Calculated properties

crystal  space group  system  functional  remark  result
HfRh2Ni  P4/mmm  -  PBEsol  -  density of states within about 0.2 eV of the Fermi level 1.014 states/eV per atom; mean Fermi velocity 3.203 10⁵ m/s; shear modulus (Hill average) 113.8 GPa; Young's modulus (Hill average) 293.1 GPa; elastic constant C11 340.3 GPa; elastic constant C12 158.3 GPa
hexagonal CuZn<sub>2</sub>Al<sub>6</sub>  No. 189  -  r2SCAN  -  density of states within about 0.2 eV of the Fermi level 0.256 states/eV per atom
rhombohedral W<sub>4</sub>Nb<sub>3</sub>  No. 166  -  HSE06  -  density of states within about 0.2 eV of the Fermi level 0.424 states/eV per atom
hexagonal Ti<sub>2</sub>V<sub>3</sub>CN<sub>4</sub>  No. 187  -  HSE06  -  density of states within about 0.2 eV of the Fermi level 0.198 states/eV per atom; spin polarisation near the Fermi level 54.79 %; largest spin moment on one atom 0.398 μB
tetragonal Ta<sub>2</sub>NiAu  No. 99  -  HSE06  -  density of states within about 0.2 eV of the Fermi level 0.383 states/eV per atom; mean Fermi velocity 4.038 10⁵ m/s
orthorhombic Zn<sub>3</sub>Al  No. 44  -  SOGGA  doubtful: it relaxed to a cell whose proportions differ from the given one's by over 8%  density of states within about 0.2 eV of the Fermi level 0.307 states/eV per atom; mean Fermi velocity 11.78 10⁵ m/s
rhombohedral NiCoO<sub>2</sub>  No. 166  at the lattice parameters of PtCoO<sub>2</sub>  PBEsol  -  density of states within about 0.2 eV of the Fermi level 0.917 states/eV per atom; mean Fermi velocity 1.507 10⁵ m/s; spin polarisation near the Fermi level -10.45 %; largest spin moment on one atom 0.552 μB
CuTaAl6  P4/mmm  -  MS-PBEl  -  density of states within about 0.2 eV of the Fermi level 0.531 states/eV per atom
hexagonal NbTiSi  No. 189  -  mBEEF  -  density of states within about 0.2 eV of the Fermi level 0.709 states/eV per atom
trigonal dititanium nitride  No. 162  -  HSE06  -  density of states within about 0.2 eV of the Fermi level 0.519 states/eV per atom
trigonal Sc<sub>2</sub>TiN<sub>3</sub>  No. 164  -  HSE06  -  density of states within about 0.2 eV of the Fermi level 0.173 states/eV per atom
YNiGa  P-6m2  -  PBEsol  -  density of states within about 0.2 eV of the Fermi level 0.778 states/eV per atom; mean Fermi velocity 4.366 10⁵ m/s; shear modulus (Hill average) 30.84 GPa; Young's modulus (Hill average) 83.74 GPa; elastic constant C11 156.2 GPa; elastic constant C12 110.8 GPa
tetragonal Ta<sub>4</sub>WRu<sub>3</sub>  No. 139  -  r2SCAN-L  -  density of states within about 0.2 eV of the Fermi level 0.848 states/eV per atom
trigonal Bi<sub>3</sub>Sb<sub>2</sub>S  No. 164  -  HSE06  -  density of states within about 0.2 eV of the Fermi level 0.530 states/eV per atom
tetragonal Nb<sub>5</sub>Mo<sub>3</sub>  No. 123  at a pressure of 6 GPa  r2SCAN  -  density of states within about 0.2 eV of the Fermi level 0.711 states/eV per atom
tetragonal TiHf  No. 123  -  LDA  -  density of states within about 0.2 eV of the Fermi level 1.847 states/eV per atom; mean Fermi velocity 3.240 10⁵ m/s
cubic HfCu<sub>2</sub>Al  No. 225  at the lattice parameters of TiCu<sub>2</sub>Al  r2SCAN+SOC  -  density of states within about 0.2 eV of the Fermi level 0.264 states/eV per atom; mean Fermi velocity 8.396 10⁵ m/s
tetragonal Hf<sub>2</sub>NbSb  No. 123  -  HSE06  -  density of states within about 0.2 eV of the Fermi level 0.483 states/eV per atom; mean Fermi velocity 5.113 10⁵ m/s
monoclinic ruthenium(III) oxide  No. 15  -  PBEsol  -  density of states within about 0.2 eV of the Fermi level 0.686 states/eV per atom
tetragonal Ba<sub>4</sub>AsP  No. 123  -  GAM  -  density of states within about 0.2 eV of the Fermi level 0.586 states/eV per atom
tetragonal Ti<sub>2</sub>AuZn  No. 139  at the lattice parameters of Ti<sub>2</sub>PdZn  WC  -  density of states within about 0.2 eV of the Fermi level 1.019 states/eV per atom; mean Fermi velocity 4.160 10⁵ m/s
monoclinic Ti<sub>2</sub>SiGe<sub>3</sub>  No. 5  -  vdW-DF3-opt2  -  density of states within about 0.2 eV of the Fermi level 0.370 states/eV per atom
Rh4CuAl5  P-6m2  -  optB86b-vdW  -  density of states within about 0.2 eV of the Fermi level 0.618 states/eV per atom
NiInSn  Ima2  -  LDA  doubtful  density of states within about 0.2 eV of the Fermi level 0.498 states/eV per atom